Calculated properties

When interstitially incorporated In in amorphous Ta2O5 (q = +2, ensemble mean over amorphous models, lowest-energy site in each) is calculated with DFT (r2SCAN) (remark: this method missed its lab check; a learned potential made the glass), the distance from In to its nearest atom is 2.17 Å.
We ran DFT (r2SCAN) on an extra In atom in amorphous SiO2 with one OH group to six Si (charge +3, mean over cells' lowest sites) (remark: this method missed its lab check; the glass is a bond-switching model) and found that its distance from In to its nearest atom is 2.12 Å.
We ran DFT (r2SCAN) on interstitially incorporated In in amorphous SiO2 (q = +2, ensemble mean over amorphous models, lowest-energy site in each) (remark: this method missed its lab check; a learned potential made the glass) and found that its distance from In to its nearest atom is 2.20 Å.
We ran DFT (r2SCAN) on interstitially incorporated In in amorphous Al2O3 (q = +2, ensemble mean over amorphous models, lowest-energy site in each) (remark: this method missed its lab check; a learned potential made the glass) and found that its distance from In to its nearest atom is 2.16 Å.